Simulation summary

At the r2SCAN meta-GGA level, Pt12ZnIn3 in P4/mmm shows a Fermi-level density of states g(EF) in the presence of SOC of 0.80 per eV per atom.
At the r2SCAN meta-GGA level, TaNbWMo in F4̄3m, no. 216 shows a Fermi-level density of states g(EF) in the presence of SOC of 0.60 per eV per atom.
According to r2SCAN meta-GGA, η-carbide W₃Ni₃C has a Fermi-level density of states g(EF) in the presence of SOC of 0.88 per eV per atom and an E_coh (SOC) of 6.31 eV/atom.
At the r2SCAN meta-GGA level, La₂CuAg₃Sn₄ in P4̄m2, no. 115 shows a Fermi-level density of states g(EF) in the presence of SOC of 0.37 per eV per atom.
At the r2SCAN meta-GGA level, Hf₅Fe₄Pt in P4/mmm, no. 123 shows a Fermi-level density of states g(EF) in the presence of SOC of 0.45 per eV per atom and an E_coh (SOC) of 5.70 eV/atom.
At the r2SCAN meta-GGA level, Sr₂PtSn in P2₁/m, no. 11 shows a Fermi-level density of states g(EF) in the presence of SOC of 0.24 per eV per atom.
According to r2SCAN+rVV10, Au₃Sn₂Sb₂ in C2/m, no. 12 has a Fermi-level density of states g(EF) in the presence of SOC of 0.37 per eV per atom.
At the r2SCAN+rVV10 level, Ba₄RhI₂Cl in P2/m, no. 10 shows a Fermi-level density of states g(EF) in the presence of SOC of 0.62 per eV per atom.
According to r2SCAN meta-GGA, Cu₂RhTe₄ in Imma, no. 74 has a Fermi-level density of states g(EF) in the presence of SOC of 0.57 per eV per atom.
At the r2SCAN meta-GGA level, Mn2Pd3Au6 in C2/m shows a Fermi-level density of states g(EF) in the presence of SOC of 0.33 per eV per atom.
At the r2SCAN meta-GGA level, CaAu7Ga2Sn2 in Cmmm shows a Fermi-level density of states g(EF) in the presence of SOC of 0.29 per eV per atom.
According to r2SCAN meta-GGA, Mg₃TiPt₂ in Fd3̄m, no. 227 has a Fermi-level density of states g(EF) in the presence of SOC of 0.48 per eV per atom and an E_coh (SOC) of 4.11 eV/atom.
At the r2SCAN meta-GGA level, SrMg₆Sn₆ in Immm, no. 71 shows a Fermi-level density of states g(EF) in the presence of SOC of 0.45 per eV per atom.
According to r2SCAN meta-GGA, Li₂AmO₃ in Cmmm, no. 65 has a Fermi-level density of states g(EF) in the presence of SOC of 0.33 per eV per atom.
According to r2SCAN meta-GGA, Ti₂NiPt₂CuZn₂ in P4̄m2, no. 115 has a Fermi-level density of states g(EF) in the presence of SOC of 0.53 per eV per atom and an E_coh (SOC) of 4.46 eV/atom.
According to r2SCAN meta-GGA, NiSbAs in P2/m, no. 10 has a Fermi-level density of states g(EF) in the presence of SOC of 0.38 per eV per atom.